H on N's site in wurtzite AlN (space group P63mc) (charge -1, 1 unpaired electron, H relaxed off the site, like an interstitial beside a vacancy) was studied in HSE06 hybrid DFT (remark: from a small supercell, whose images affect the defect strongly; rough, as a distortion around the defect is nearly unstable), where its on-site IFC of H (softest axis) equals 3.4 eV/Å², its on-site IFC of H (intermediate axis) equals 4.2 eV/Å² and its largest eigenvalue of the on-site force-constant matrix of H equals 8.5 eV/Å².
F<sub>2</sub> adsorbed on Cl-terminated Si(100)-(2×1) with one Cl per dimer atom (coverage 0.85 per nm², intact) was studied in rev-vdW-DF2//r²SCAN+rVV10 (remark: not checked against measurements; at best metastable, as a reacted form is lower in r2SCAN+rVV10), where its ΔE<sub>ads</sub> (negative means binding) equals -0.12 eV.